First-principles data

At the r2SCAN level, an O atom (neighbours Ga at 1.99 Å (which has 5 O), In at 2.07 Å (5 O), In at 2.07 Å (4 O); 3.12 Å from the defect) at an O vacancy holding one H (charge +1; as H on metal; the missing O was bonded to 2 In, 1 Ga and 1 Zn; nearest metals In at 2.0 Å, Zn at 2.2 Å, In at 2.8 Å, Ga at 3.3 Å and Ga at 3.5 Å) in amorphous InGaZnO4 (cooled at 270 K/ps) (remark: not checked against measurements; a learned potential made the glass; includes a lasting rearrangement of the glass; without the cell's charged background, about 0.2 eV higher per unit of positive charge; with the core hole its sign may differ) shows an initial-state contribution to the O 1s binding energy shift from the average over O atoms in the defect-free film of 0.01 eV and an O 1s binding energy shift without final-state effects, relative to the same atom in the absence of the defect of -0.46 eV.